Calculations on a (1 1 0) slab of TaCo₂In [#225] (6.4 Å film) with r2SCAN yield a surface formation energy of 2.26 J/m².
With PBEsol+SOC, we obtain for a (0 0 1) slab of UWC₂ [#62] (11.0 Å film) (remark: doubtful: it includes the strain energy of another functional's geometry) a surface formation energy of 3.38 J/m².
With PET-OMat-S (machine-learned potential), we obtain for the (100) surface of Nb2Fe [I4/mmm] (6.2 Å film) a surface formation energy of 2.37 J/m².
With TM, we obtain for a (1 1 1) slab of YbPb₃ [#221] (11.1 Å film) (remark: doubtful: it includes the strain energy of another functional's geometry) a surface formation energy of 0.63 J/m².